First-principles data

According to PBEsol, Ru2B3 (P63/mmc) has a mean density of states in a window of roughly ±0.4 eV centred on E_F of 0.216 states/eV per atom.
According to PBEsol, a neutral Ta-site vacancy (8-fold site) in Ta4Mn5Al (P4/mmm) (40-atom cell) has a mean density of states in a window of roughly ±0.4 eV centred on E_F of 0.856 states/eV per atom, a spin polarization near E_F of -44.44 %, a total spin moment per cell of 10.34 μ_B and a maximum site-projected spin moment of 1.078 μ_B.